{"formula": "ferroelectric Pca2_1 Hf0.5Zr0.5O2(001) film sandwiched between Mo(110) electrodes under short-circuit conditions", "case": "8 cation planes thick, ordered alloy, bcc Mo strained to fit the film, abrupt single-domain model, polarization counted from cubic fluorite, with 1/2 N added for each outermost cation at its top interface, at the bottom electrode", "xc": "r2SCAN+rVV10", "remark": "this method missed its lab check; includes any change in the interface's bonding", "change in the electron barrier on polarization switching (pointing away from the electrode minus toward it) [eV]": -0.02, "effective screening length [Å]": -0.001}
{"formula": "short-circuited metal-insulator-metal stack (metal: Mo(110), insulator: wurtzite Al0.67Sc0.33N(0001))", "case": "8 cation planes thick, ordered alloy with zigzag chains of the rarer cation, bcc Mo strained to fit the film, abrupt single-domain model, with Sc in place of all the outermost cations at its top interface, at the bottom electrode", "xc": "TASK on r2SCAN+rVV10 geometries", "remark": "the same calculation in r2SCAN+rVV10 missed its lab check; carriers spilled into the film in r2SCAN+rVV10, so barriers and fields reflect a pinned band edge, not the interface; includes any change in the interface's bonding", "change in the electron barrier on polarization switching (pointing away from the electrode minus toward it) [eV]": -0.61}
{"formula": "ferroelectric Pca2_1 Hf0.5Zr0.5O2(111) film sandwiched between Ru(0001) electrodes under short-circuit conditions", "case": "6 cation planes thick, ordered alloy, hcp Ru strained to fit the film, abrupt single-domain model, polarization counted from cubic fluorite, with Nb in place of the metal of the electrode's first plane at its top interface, at the top electrode", "xc": "RPBE on r2SCAN+rVV10 geometries", "remark": "the same calculation in r2SCAN+rVV10 missed its lab check; includes any change in the interface's bonding", "change in the electron barrier on polarization switching (pointing away from the electrode minus toward it) [eV]": -0.24}
{"formula": "short-circuited TiN(111)/HfO2(001)/TiN(111) capacitor with a polar Pca2_1 film and Ti-terminated electrodes", "case": "8 cation planes thick, rock-salt TiN strained to fit the film, abrupt single-domain model, polarization counted from cubic fluorite, with 1 O removed for each outermost cation at its top interface, at the top electrode", "xc": "TASK on r2SCAN+rVV10 geometries", "remark": "the same calculation in r2SCAN+rVV10 missed its lab check; electrons in the film probably pin an interface's barrier; includes any change in the interface's bonding", "change in the electron barrier on polarization switching (pointing away from the electrode minus toward it) [eV]": 1.40}
{"formula": "a shorted capacitor of wurtzite Al0.67Sc0.33N (0001) between Ti-ended TiN(111) electrodes", "case": "8 cation planes thick, ordered alloy with zigzag chains of the rarer cation, rock-salt TiN strained to fit the film, abrupt single-domain model, with Mo in place of the metal of the electrode's first plane at its top interface, at the top electrode", "xc": "LDA on r2SCAN+rVV10 geometries", "remark": "the same calculation in r2SCAN+rVV10 missed its lab check; the electrode is strained by up to 5.6%; an electrode reconstructed; includes any change in the interface's bonding", "change in the electron barrier on polarization switching (pointing away from the electrode minus toward it) [eV]": -0.71}
{"formula": "short-circuited Pt/o-Hf0.5Zr0.5O2/Pt heterostructure (polar Pca2_1 phase, all layers (111)-oriented)", "case": "6 cation planes thick, ordered alloy, fcc Pt strained to fit the film, abrupt single-domain model, polarization counted from cubic fluorite, with 1/2 O removed and 1/2 N added for each outermost cation at its top interface, at the top electrode", "xc": "PBEsol with a finer k-mesh on r2SCAN+rVV10 geometries", "remark": "the same calculation in r2SCAN+rVV10 missed its lab check; an electrode reconstructed; includes any change in the interface's bonding", "change in the electron barrier on polarization switching (pointing away from the electrode minus toward it) [eV]": -0.08}
{"formula": "short-circuited TiN(111)/Hf0.5Zr0.5O2(001)/TiN(111) capacitor with a polar Pca2_1 film and Ti-terminated electrodes", "case": "8 cation planes thick, ordered alloy, rock-salt TiN strained to fit the film, abrupt single-domain model, polarization counted from cubic fluorite, with Mo in place of the metal of the electrode's first plane at its top interface, at the bottom electrode", "xc": "LDA on r2SCAN+rVV10 geometries", "remark": "the same calculation in r2SCAN+rVV10 missed its lab check; includes any change in the interface's bonding", "change in the electron barrier on polarization switching (pointing away from the electrode minus toward it) [eV]": 0.48}